tetragonal PtNi2PdGe2Si2 in I4mm, tetragonal / DFT-PBEsol / density 9.495 g/cm³ / mean distance to the nearest neighbour 2.393 Å / lattice constant a 4.702 Å / lattice constant c 19.63 Å / mean distance from Ni to its 6 nearest neighbours 2.469 Å / mean distance from Pd to its 6 nearest neighbours 2.508 Å
InGaB3Sb5 in Cm / DFT-r2SCAN / density 5.993 g/cm³ / mean distance to the nearest neighbour 2.372 Å / lattice constant a 21.24 Å / lattice constant b 3.963 Å / lattice constant c 5.634 Å / β of the conventional cell 105.3 °
monoclinic Ba2Ir2S3O in Pm, monoclinic / DFT-r2SCAN / density 6.848 g/cm³ / mean distance to the nearest neighbour 2.365 Å / lattice constant a 6.113 Å / lattice constant b 5.452 Å / lattice constant c 6.272 Å / β of the conventional cell 116.5 °
monoclinic ZrTiB in Cm, monoclinic / DFT-r2SCAN / density 5.504 g/cm³ / mean distance to the nearest neighbour 2.228 Å / lattice constant a 12.11 Å / lattice constant b 3.153 Å / lattice constant c 4.820 Å / β of the conventional cell 100.6 °
rhombohedral Ta4GaTe3SeS4 in R3m, rhombohedral / DFT-r2SCAN / density 7.396 g/cm³ / mean distance to the nearest neighbour 2.446 Å / lattice constant a 7.624 Å / lattice constant c 18.51 Å / mean distance from Te to its nearest neighbour 2.563 Å / mean distance from Se to its nearest neighbour 2.403 Å
monoclinic Ca2Tl2S2BrCl in Pm, monoclinic / r2SCAN+rVV10 / density 4.891 g/cm³ / mean distance to the nearest neighbour 2.859 Å / mean distance from Cl to its 3 nearest neighbours 2.801 Å / mean distance from Br to its 3 nearest neighbours 2.953 Å
rhombohedral Hg4SrZn3O8 in R-3m, rhombohedral / DFT-HSE06 / density 8.340 g/cm³ / mean distance to the nearest neighbour 2.028 Å / lattice constant a 6.781 Å / lattice constant c 18.21 Å / mean distance from Zn to its 6 nearest neighbours 2.180 Å / mean distance from Sr to its 6 nearest neighbours 2.421 Å
tetragonal titanium orthosilicate in I4_1/a, tetragonal / DFT-r2SCAN / density 4.365 g/cm³ / mean distance to the nearest neighbour 1.709 Å / mean distance from Ti to its 8 nearest neighbours 2.102 Å
monoclinic MgZnPb4Sn2Se4S4 in Pm, monoclinic / DFT-PBEsol / density 6.775 g/cm³ / mean distance to the nearest neighbour 2.703 Å / lattice constant a 7.154 Å / lattice constant b 4.094 Å / lattice constant c 13.67 Å / β of the conventional cell 101.5 °
monoclinic CuTi2Si2 in C2/m, monoclinic / DFT-r2SCAN / density 5.046 g/cm³ / mean distance to the nearest neighbour 2.404 Å / lattice constant a 9.543 Å / lattice constant b 3.701 Å / lattice constant c 9.043 Å / β of the conventional cell 117.4 °
La2GaAl2Si3 in Pm / DFT-r2SCAN / density 4.840 g/cm³ / mean distance to the nearest neighbour 2.727 Å / β of the conventional cell 119.3 ° / mean distance from Al to its 6 nearest neighbours 2.663 Å / mean distance from Si to its 6 nearest neighbours 2.676 Å
orthorhombic Hf3TiNi2Si4 in Amm2, orthorhombic / DFT-r2SCAN / density 8.957 g/cm³ / mean distance to the nearest neighbour 2.456 Å / lattice constant a 4.020 Å / lattice constant b 8.768 Å / lattice constant c 8.553 Å / mean distance from Ti to its 15 nearest neighbours 2.929 Å
VGe3O8 in Immm / DFT-r2SCAN / density 5.798 g/cm³ / mean distance to the nearest neighbour 1.890 Å / lattice constant a 5.824 Å / lattice constant b 6.231 Å / lattice constant c 6.264 Å / mean distance from Ge to its 6 nearest neighbours 1.895 Å
InGaAlB2Sb5 in Cm / DFT-r2SCAN / density 5.506 g/cm³ / mean distance to the nearest neighbour 2.436 Å / lattice constant a 21.50 Å / lattice constant b 4.108 Å / lattice constant c 5.982 Å / β of the conventional cell 106.1 °
tetragonal ZrTiV4Ge4 in P4/m, tetragonal / DFT-r2SCAN / density 6.941 g/cm³ / mean distance to the nearest neighbour 2.552 Å / lattice constant a 6.757 Å / lattice constant c 3.319 Å / mean distance from Ti to its 4 nearest neighbours 2.597 Å / mean distance from Zr to its 4 nearest neighbours 2.687 Å
trigonal Zn6TeS5 in P31m, trigonal / DFT-HSE06 / density 4.421 g/cm³ / mean distance to the nearest neighbour 2.374 Å / lattice constant a 6.781 Å / lattice constant c 6.414 Å / mean distance from Te to its 4 nearest neighbours 2.612 Å / mean distance from S to its 4 nearest neighbours 2.363 Å
monoclinic Fe12Ir2AlSn in P2/m, monoclinic / DFT-r2SCAN / density 9.658 g/cm³ / mean distance to the nearest neighbour 2.513 Å / lattice constant a 7.226 Å / lattice constant b 4.161 Å / lattice constant c 7.277 Å / β of the conventional cell 109.4 °
Ca4MoW2SeO16 in P2 / DFT-r2SCAN / density 5.133 g/cm³ / mean distance to the nearest neighbour 1.871 Å / lattice constant a 5.208 Å / lattice constant b 11.43 Å / lattice constant c 5.213 Å / β of the conventional cell 90.00 °
cubic KNa2GaH6 in Fm-3m, cubic / DFT-HSE06 / density 1.848 g/cm³ / mean distance to the nearest neighbour 2.070 Å / lattice constant a 8.331 Å / mean distance from K to its 6 nearest neighbours 2.398 Å / mean distance from Na to its 6 nearest neighbours 2.962 Å
VZn3Pt5 in Imm2 / DFT-r2SCAN / density 15.55 g/cm³ / mean distance to the nearest neighbour 2.631 Å / mean distance from Zn to its 12 nearest neighbours 2.742 Å / mean distance from Pt to its 12 nearest neighbours 2.750 Å
orthorhombic Ta4Re2MoIr in Pmmm, orthorhombic / DFT-r2SCAN / density 17.66 g/cm³ / mean distance to the nearest neighbour 2.737 Å / lattice constant a 3.230 Å / lattice constant b 4.495 Å / lattice constant c 8.965 Å / mean distance from Mo to its 8 nearest neighbours 2.750 Å
orthorhombic Ca2SiTe2Se2 in Cmmm, orthorhombic / DFT-PBEsol / density 4.128 g/cm³ / mean distance to the nearest neighbour 2.714 Å / lattice constant a 9.559 Å / lattice constant b 11.26 Å / lattice constant c 3.896 Å / mean distance from Se to its nearest neighbour 2.592 Å
Sc3AlAs4S16 in I-4 / DFT-HSE06 / density 2.516 g/cm³ / mean distance to the nearest neighbour 2.211 Å / lattice constant a 8.505 Å / lattice constant c 17.79 Å / mean distance from Sc to its 4 nearest neighbours 2.476 Å / mean distance from Al to its 4 nearest neighbours 2.272 Å
orthorhombic NiPdZn10 in Imm2, orthorhombic / DFT-r2SCAN / density 8.401 g/cm³ / mean distance to the nearest neighbour 2.599 Å / lattice constant a 8.143 Å / lattice constant b 8.517 Å / lattice constant c 4.667 Å / mean distance from Pd to its 12 nearest neighbours 2.693 Å